Formula, System, Method, Remark, Initial-state Ga 1s binding-energy shift (relative to its element's mean in the defect-free film) [eV], Initial-state Ga 1s binding-energy shift (relative to the same atom without the defect) [eV]
amorphous InGaZnO4 of low density (5.24 g/cm³), "Ga atom (bonded to 4 O; 3.58 Å from the defect) at an O vacancy holding two H (charge +2; as one H on metal and a hydroxyl; the missing O was bonded to 2 Ga and 1 Zn; nearest metals Ga at 1.9 Å, Ga at 1.9 Å, Zn at 2.6 Å, In at 3.6 Å and Ga at 3.8 Å)", r²SCAN, "not checked against measurements; a learned potential made the glass; without the cell's charged background, about 0.2 eV higher per unit of positive charge; with the core hole its sign may differ", 0.35, 0.16